formula & space group & case & theory & remark & maximum zone-center phonon frequency (no LO-TO splitting) [cm-1] \\
\hline
FeV & Pm-3m & - & DFT-LDA & without LO-TO splitting & 195 \\
V2AlC MAX phase & P63/mmc & -2% uniaxial strain along [11-20] & PET-MAD-S 1.6 (machine-learned potential) & without LO-TO splitting & 718 \\
HfPtPdAu & I-4m2 & lattice fixed to that of HfPtPdCu & PET-OMAD-S (machine-learned potential) & without LO-TO splitting & 197 \\
PdPt2Bi2 & R-3m & (0001) biaxial strain, ε = -1% & HSE06 hybrid DFT & without LO-TO splitting & 158 \\
Ga5N3As2 & R3m & (10-10) biaxial strain, ε = -2% & CHGNet 0.3.0 (machine-learned potential) & without LO-TO splitting & 508 \\
MgTe2 & I4/mcm & - & DFT (PBEsol) & without LO-TO splitting & 176 \\
Sr3Ti2ZrO9 & P-3m1 & - & r2SCAN meta-GGA & without LO-TO splitting & 853 \\
hexagonal Sc3In & - & - & r2SCAN meta-GGA & without LO-TO splitting & 247 \\
CuBiZrS4 & Imma & at 2 GPa & r2SCAN meta-GGA & without LO-TO splitting & 350 \\
Mg8SeSTe6 & Pm & -1% uniaxial deformation along [010] & DFT (PBEsol) & without LO-TO splitting & 316 \\
AsOF & Pna21 & uniaxial ε_[001] = +3%, ε⊥ = 0 & r2SCAN+D3(BJ) & without LO-TO splitting & 809 \\
Li2Zn2PSb & R3m & - & SevenNet-0 (machine-learned potential) & without LO-TO splitting & 332 \\